Relaxed structures from a DFT study of Al(CH3)3 adsorbed on Mo(110) precovered with 14.3 Al per nm²

They can include metastable forms and reference structures, such as a clean host or a free molecule. Learned potentials proposed many of the starting structures, and made any amorphous part.

A slab (Al17C3H9Mo64), relaxed in rev-vdW-DF2 with the first 32 atoms held:
93
Lattice="10.9074 0 0 -3.6358 10.2836 0 0 0 27.5" pbc="T T F"
Mo 0 0 6
Mo 2.727 0 6
Mo 5.454 0 6
Mo 8.181 0 6
Mo -0.909 2.571 6
Mo 1.818 2.571 6
Mo 4.545 2.571 6
Mo 7.272 2.571 6
Mo -1.818 5.142 6
Mo 0.909 5.142 6
Mo 3.636 5.142 6
Mo 6.363 5.142 6
Mo -2.727 7.713 6
Mo 0 7.713 6
Mo 2.727 7.713 6
Mo 5.454 7.713 6
Mo 0.909 1.285 8.226
Mo 3.636 1.285 8.226
Mo 6.363 1.285 8.226
Mo 9.089 1.285 8.226
Mo 0 3.856 8.226
Mo 2.727 3.856 8.226
Mo 5.454 3.856 8.226
Mo 8.181 3.856 8.226
Mo -0.909 6.427 8.226
Mo 1.818 6.427 8.226
Mo 4.545 6.427 8.226
Mo 7.272 6.427 8.226
Mo -1.818 8.998 8.226
Mo 0.909 8.998 8.226
Mo 3.636 8.998 8.226
Mo 6.363 8.998 8.226
Mo 8.169 0.007 10.447
Mo 10.903 0.003 10.433
Mo 1.82 2.569 10.45
Mo 7.264 2.581 10.438
Mo 9.994 2.574 10.427
Mo 9.082 5.144 10.432
Mo 6.343 5.158 10.45
Mo -2.729 7.721 10.427
Mo 4.536 2.573 10.457
Mo 0.914 5.137 10.456
Mo 3.627 5.146 10.484
Mo 0.016 7.711 10.468
Mo 2.727 7.71 10.492
Mo 5.441 7.721 10.461
Mo -0.9 10.275 10.461
Mo 1.818 10.275 10.471
Mo 0.89 1.274 12.626
Mo 6.346 1.327 12.634
Mo 9.071 1.305 12.633
Mo 0 3.857 12.633
Mo 8.179 3.878 12.632
Mo -0.927 6.418 12.616
Mo 7.269 6.459 12.615
Mo 6.374 9.029 12.63
Mo 3.646 1.256 12.693
Mo 2.731 3.813 12.7
Mo 5.45 3.867 12.694
Mo -1.803 8.992 12.653
Mo 0.939 8.958 12.741
Mo 3.653 9.01 12.723
Mo 1.833 6.393 12.751
Mo 4.537 6.442 12.75
Al -0.536 2.273 14.835
Al 7.612 2.355 14.846
Al -1.407 4.855 14.848
Al 6.762 4.977 14.816
Al -2.362 7.404 14.844
Al 5.878 7.545 14.842
Al 2.288 10.198 14.845
Al 2.167 2.119 14.879
Al 4.876 2.361 14.922
Al 1.292 4.694 14.942
Al 3.995 4.883 14.933
Al 0.283 7.222 14.892
Al -3.173 10.006 14.876
Al 5.011 10.116 14.901
Al 3.06 7.52 14.979
Al -0.457 9.867 14.953
C 2.869 7.665 16.984
Al 4.249 3.591 17.309
H 2.151 8.437 17.304
H 2.541 6.7 17.404
H 3.85 7.918 17.421
H 1.752 2.818 17.804
H 6.744 4.305 17.817
C 2.68 3.002 18.363
C 5.817 4.138 18.386
H 2.937 2.072 18.899
H 5.585 5.074 18.923
H 2.463 3.767 19.129
H 6.027 3.37 19.15

A slab (Al17C3H9Mo64), relaxed in rev-vdW-DF2 with the first 32 atoms held:
93
Lattice="10.9074 0 0 -3.6358 10.2836 0 0 0 27.5" pbc="T T F"
Mo 0 0 6
Mo 2.727 0 6
Mo 5.454 0 6
Mo 8.181 0 6
Mo -0.909 2.571 6
Mo 1.818 2.571 6
Mo 4.545 2.571 6
Mo 7.272 2.571 6
Mo -1.818 5.142 6
Mo 0.909 5.142 6
Mo 3.636 5.142 6
Mo 6.363 5.142 6
Mo -2.727 7.713 6
Mo 0 7.713 6
Mo 2.727 7.713 6
Mo 5.454 7.713 6
Mo 0.909 1.285 8.226
Mo 3.636 1.285 8.226
Mo 6.363 1.285 8.226
Mo 9.089 1.285 8.226
Mo 0 3.856 8.226
Mo 2.727 3.856 8.226
Mo 5.454 3.856 8.226
Mo 8.181 3.856 8.226
Mo -0.909 6.427 8.226
Mo 1.818 6.427 8.226
Mo 4.545 6.427 8.226
Mo 7.272 6.427 8.226
Mo -1.818 8.998 8.226
Mo 0.909 8.998 8.226
Mo 3.636 8.998 8.226
Mo 6.363 8.998 8.226
Mo 2.726 0.001 10.45
Mo 10.904 0.006 10.447
Mo 1.811 2.572 10.447
Mo 9.994 2.574 10.447
Mo 5.454 0.001 10.459
Mo 8.177 0.005 10.452
Mo 4.545 2.572 10.452
Mo 7.265 2.568 10.456
Mo -1.817 5.149 10.456
Mo 0.903 5.144 10.452
Mo 3.633 5.149 10.458
Mo 6.355 5.148 10.457
Mo -0.001 7.712 10.459
Mo 2.726 7.713 10.464
Mo 5.446 7.713 10.458
Mo 8.18 7.712 10.452
Mo 2.713 3.855 12.646
Mo -1.824 8.996 12.65
Mo 6.359 9.012 12.646
Mo 0.917 1.28 12.675
Mo 3.636 1.292 12.65
Mo 6.363 1.279 12.689
Mo 9.091 1.297 12.655
Mo -0.01 3.852 12.655
Mo 5.446 3.853 12.664
Mo 8.171 3.863 12.668
Mo -0.903 6.429 12.688
Mo 1.824 6.429 12.687
Mo 4.546 6.426 12.701
Mo 7.273 6.435 12.664
Mo 0.906 9 12.671
Mo 3.636 8.992 12.687
Al -0.531 10.015 14.842
Al 4.997 2.249 14.897
Al -0.459 2.254 14.903
Al 2.276 2.308 14.893
Al 7.723 2.321 14.907
Al -1.432 4.801 14.906
Al 1.278 4.829 14.864
Al 4 4.776 14.887
Al 6.733 4.879 14.875
Al -2.271 7.396 14.897
Al 0.505 7.473 14.934
Al 5.921 7.49 14.888
Al -3.236 9.94 14.892
Al 2.212 9.888 14.933
Al 4.962 10.04 14.863
Al 3.179 7.393 14.957
Al 2.048 8.196 17.501
H 4.937 0.496 17.729
H -0.637 8.032 17.73
H 6.721 0.39 17.751
H 0.065 6.39 17.761
H 3.526 6.06 17.999
C 0.251 7.446 18.007
H 4.557 7.511 17.994
C 2.155 10.141 18.003
C 3.557 7.13 18.254
H 0.336 7.503 19.112
H 2.135 10.044 19.108
H 3.451 7.21 19.352

A slab (Al17C3H9Mo64), relaxed in rev-vdW-DF2 with the first 32 atoms held:
93
Lattice="10.9074 0 0 -3.6358 10.2836 0 0 0 27.5" pbc="T T F"
Mo 0 0 6
Mo 2.727 0 6
Mo 5.454 0 6
Mo 8.181 0 6
Mo -0.909 2.571 6
Mo 1.818 2.571 6
Mo 4.545 2.571 6
Mo 7.272 2.571 6
Mo -1.818 5.142 6
Mo 0.909 5.142 6
Mo 3.636 5.142 6
Mo 6.363 5.142 6
Mo -2.727 7.713 6
Mo 0 7.713 6
Mo 2.727 7.713 6
Mo 5.454 7.713 6
Mo 0.909 1.285 8.226
Mo 3.636 1.285 8.226
Mo 6.363 1.285 8.226
Mo 9.089 1.285 8.226
Mo 0 3.856 8.226
Mo 2.727 3.856 8.226
Mo 5.454 3.856 8.226
Mo 8.181 3.856 8.226
Mo -0.909 6.427 8.226
Mo 1.818 6.427 8.226
Mo 4.545 6.427 8.226
Mo 7.272 6.427 8.226
Mo -1.818 8.998 8.226
Mo 0.909 8.998 8.226
Mo 3.636 8.998 8.226
Mo 6.363 8.998 8.226
Mo 4.541 2.577 10.447
Mo 7.27 2.572 10.45
Mo 3.631 5.145 10.447
Mo 6.356 5.143 10.447
Mo -0.001 0.001 10.465
Mo 2.72 0 10.458
Mo 5.453 0 10.452
Mo 8.179 -0.001 10.458
Mo -0.908 2.572 10.459
Mo 1.814 2.576 10.452
Mo -1.818 5.143 10.452
Mo 0.902 5.139 10.456
Mo -2.729 7.72 10.458
Mo -0.008 7.719 10.458
Mo 2.727 7.72 10.456
Mo 5.448 7.715 10.452
Mo 3.632 1.3 12.646
Mo 6.356 1.284 12.65
Mo 7.257 6.426 12.646
Mo 0.909 1.279 12.688
Mo 9.087 1.287 12.671
Mo 0.001 3.85 12.689
Mo 2.728 3.868 12.655
Mo 5.462 3.851 12.675
Mo 8.18 3.862 12.65
Mo -0.916 6.423 12.664
Mo 1.808 6.434 12.668
Mo 4.535 6.423 12.655
Mo -1.817 8.997 12.702
Mo 0.91 9.006 12.665
Mo 3.642 9 12.688
Mo 6.368 9 12.686
Al 7.65 2.302 14.842
Al -0.515 2.173 14.932
Al 4.945 2.227 14.892
Al 2.236 2.329 14.864
Al -1.366 4.817 14.898
Al 4.085 4.824 14.903
Al 1.36 4.894 14.907
Al 6.82 4.879 14.892
Al -2.363 7.345 14.888
Al 3.113 7.371 14.905
Al 5.823 7.401 14.864
Al 0.37 7.452 14.875
Al 2.275 9.967 14.897
Al 5.05 10.044 14.933
Al -0.442 10.063 14.887
Al -3.184 9.961 14.958
Al 10.234 0.481 17.504
H 7.553 0.332 17.744
H 9.504 3.072 17.728
H 0.379 2.952 17.755
H 4.608 8.968 17.767
C -0.556 2.427 18.004
H -2.833 8.626 18.002
C 4.802 10.022 18.018
H -1.8 10.076 17.993
C -2.8 9.697 18.255
H -0.58 2.329 19.109
H 4.889 10.074 19.123
H -2.903 9.778 19.354

A slab (Al17C3H9Mo64), relaxed in rev-vdW-DF2 with the first 32 atoms held:
93
Lattice="10.9074 0 0 -3.6358 10.2836 0 0 0 27.5" pbc="T T F"
Mo 0 0 6
Mo 2.727 0 6
Mo 5.454 0 6
Mo 8.181 0 6
Mo -0.909 2.571 6
Mo 1.818 2.571 6
Mo 4.545 2.571 6
Mo 7.272 2.571 6
Mo -1.818 5.142 6
Mo 0.909 5.142 6
Mo 3.636 5.142 6
Mo 6.363 5.142 6
Mo -2.727 7.713 6
Mo 0 7.713 6
Mo 2.727 7.713 6
Mo 5.454 7.713 6
Mo 0.909 1.285 8.226
Mo 3.636 1.285 8.226
Mo 6.363 1.285 8.226
Mo 9.089 1.285 8.226
Mo 0 3.856 8.226
Mo 2.727 3.856 8.226
Mo 5.454 3.856 8.226
Mo 8.181 3.856 8.226
Mo -0.909 6.427 8.226
Mo 1.818 6.427 8.226
Mo 4.545 6.427 8.226
Mo 7.272 6.427 8.226
Mo -1.818 8.998 8.226
Mo 0.909 8.998 8.226
Mo 3.636 8.998 8.226
Mo 6.363 8.998 8.226
Mo 2.723 0.003 10.447
Mo 5.447 0.001 10.447
Mo -0.004 7.719 10.447
Mo 2.726 7.714 10.45
Mo 8.181 0.001 10.452
Mo 1.818 2.578 10.456
Mo 4.539 2.573 10.452
Mo 7.269 2.578 10.458
Mo 9.99 2.577 10.457
Mo 0.908 5.141 10.452
Mo 3.635 5.141 10.459
Mo 6.362 5.143 10.464
Mo 9.082 5.142 10.458
Mo 5.454 7.714 10.459
Mo 8.177 7.718 10.452
Mo 7.265 10.281 10.456
Mo 6.348 1.284 12.646
Mo -0.912 6.441 12.646
Mo 3.635 9.005 12.649
Mo 0.9 1.292 12.668
Mo 3.626 1.281 12.655
Mo 9.082 1.282 12.664
Mo 0.001 3.865 12.664
Mo 2.733 3.858 12.689
Mo 5.459 3.858 12.687
Mo 8.182 3.856 12.701
Mo 1.812 6.425 12.65
Mo 4.542 6.429 12.671
Mo 7.272 6.422 12.686
Mo -1.817 9.009 12.655
Mo 0.917 8.992 12.675
Mo 6.363 8.992 12.688
Al 3.106 7.447 14.841
Al 2.204 2.229 14.907
Al 7.637 2.205 14.887
Al -0.538 2.309 14.875
Al 4.913 2.259 14.864
Al 1.363 4.823 14.897
Al -1.353 4.92 14.887
Al 4.14 4.903 14.932
Al 5.848 7.317 14.933
Al 0.4 7.368 14.893
Al -2.31 7.469 14.864
Al -3.186 10.033 14.905
Al -0.461 9.966 14.903
Al 2.275 10.022 14.892
Al 4.995 9.959 14.897
Al 6.814 4.823 14.957
Al 5.674 5.62 17.5
H 2.99 5.451 17.726
H 4.919 8.199 17.739
H 3.693 3.808 17.753
H 6.703 8.099 17.757
H 7.158 3.484 17.992
C 3.878 4.864 18.002
H 8.183 4.94 17.995
C 5.776 7.564 18.01
C 7.184 4.554 18.251
H 3.965 4.919 19.107
H 5.759 7.464 19.116
H 7.076 4.628 19.35

A slab (Al17C3H9Mo64), relaxed in rev-vdW-DF2 with the first 32 atoms held:
93
Lattice="10.9074 0 0 -3.6358 10.2836 0 0 0 27.5" pbc="T T F"
Mo 0 0 6
Mo 2.727 0 6
Mo 5.454 0 6
Mo 8.181 0 6
Mo -0.909 2.571 6
Mo 1.818 2.571 6
Mo 4.545 2.571 6
Mo 7.272 2.571 6
Mo -1.818 5.142 6
Mo 0.909 5.142 6
Mo 3.636 5.142 6
Mo 6.363 5.142 6
Mo -2.727 7.713 6
Mo 0 7.713 6
Mo 2.727 7.713 6
Mo 5.454 7.713 6
Mo 0.909 1.285 8.226
Mo 3.636 1.285 8.226
Mo 6.363 1.285 8.226
Mo 9.089 1.285 8.226
Mo 0 3.856 8.226
Mo 2.727 3.856 8.226
Mo 5.454 3.856 8.226
Mo 8.181 3.856 8.226
Mo -0.909 6.427 8.226
Mo 1.818 6.427 8.226
Mo 4.545 6.427 8.226
Mo 7.272 6.427 8.226
Mo -1.818 8.998 8.226
Mo 0.909 8.998 8.226
Mo 3.636 8.998 8.226
Mo 6.363 8.998 8.226
Mo 8.176 0.003 10.447
Mo 10.9 0.001 10.447
Mo 5.45 7.719 10.447
Mo 8.179 7.713 10.45
Mo 2.727 0.001 10.451
Mo 1.815 2.578 10.458
Mo 4.537 2.576 10.457
Mo 7.272 2.578 10.456
Mo 9.992 2.573 10.452
Mo 0.908 5.143 10.465
Mo 3.628 5.142 10.458
Mo 6.362 5.141 10.452
Mo 9.088 5.141 10.459
Mo 0.001 7.714 10.459
Mo 2.723 7.717 10.452
Mo 1.812 10.281 10.456
Mo 0.894 1.284 12.646
Mo 4.542 6.441 12.647
Mo -1.819 9.005 12.649
Mo 3.629 1.281 12.665
Mo 6.353 1.292 12.668
Mo 9.079 1.28 12.655
Mo 0.005 3.858 12.687
Mo 2.728 3.855 12.701
Mo 5.454 3.865 12.663
Mo 8.187 3.858 12.689
Mo -0.911 6.429 12.671
Mo 1.818 6.421 12.687
Mo 7.266 6.425 12.651
Mo 0.909 8.992 12.688
Mo 3.636 9.009 12.655
Mo 6.371 8.992 12.675
Al -2.345 7.449 14.842
Al 2.183 2.202 14.887
Al 7.658 2.228 14.907
Al -0.541 2.26 14.863
Al 4.916 2.31 14.875
Al 6.815 4.821 14.896
Al -1.314 4.903 14.932
Al 4.1 4.92 14.888
Al 0.396 7.315 14.934
Al 5.856 7.368 14.894
Al 3.145 7.47 14.864
Al -3.18 10.023 14.891
Al -0.46 9.955 14.898
Al 2.267 10.033 14.905
Al 4.992 9.964 14.903
Al 1.36 4.82 14.957
Al 0.22 5.609 17.501
H 9.12 3.821 17.739
H 8.439 5.472 17.718
H -0.498 8.196 17.745
H 1.283 8.068 17.775
H 1.664 3.446 17.987
C -1.588 4.872 17.992
H 2.717 4.881 18
C 0.346 7.547 18.022
C 1.71 4.514 18.251
H -1.503 4.921 19.098
H 0.32 7.447 19.127
H 1.6 4.585 19.35
